Simulation summary

According to r2SCAN+rVV10//rev-vdW-DF2, the reaction SiH4* + F* → SiH3* + HF* on Si-terminated NbSi2(10-12) precovered with 16.3 F per nm² (supercell area of 1.53 nm²) (remark: the same calculation in rev-vdW-DF2 missed its lab check on clean surfaces' barriers; the layer has a lower arrangement that the search missed; the surface itself rearranges; the layer rearranges into a higher form than its reference, and a lower one may exist; may include a further rebuilding of the surface; only an estimate, as no saddle converged; it binds differently on the clean surface) has a ΔETS relative to the clean surface (gas-phase reference for both) of 2.21 eV.